- NH₂N* → NHN* + H* on Ru(101̄1): optB88-vdW//rev-vdW-DF2 (remark: the same calculation in rev-vdW-DF2 missed its lab check) activation barrier relative to the adsorbed reactant 0.79 eV
- AlHCl* → AlH* + Cl* on Mo(110): optB88-vdW//rev-vdW-DF2 (remark: the same calculation in rev-vdW-DF2 missed its lab check; further bonds break past the saddle) activation barrier relative to the adsorbed reactant 0.37 eV